r2SCAN predicts that Co₃MnSi₄ (R3, no. 146) (remark: metallic, and in good metals electrons carry most of the heat) has a bulk over shear modulus of 1.63, a longitudinal sound speed of 7.93 km/s, a transverse sound speed of 4.60 km/s, a mean sound speed of 5.11 km/s, a Debye temperature of 688 K and a minimum lattice thermal conductivity of 2.0 W/(m K).
r2SCAN predicts that Mg3ZnO4 (P-43m) has an electrons per atom (filled shells, Zn 3d) of 10, a band centre from the valence band top (filled shells, Zn 3d) of -3.81 eV, an electrons per atom (filled shells, O 2p) of 5.5 and a band centre from the valence band top (filled shells, O 2p) of -1.57 eV.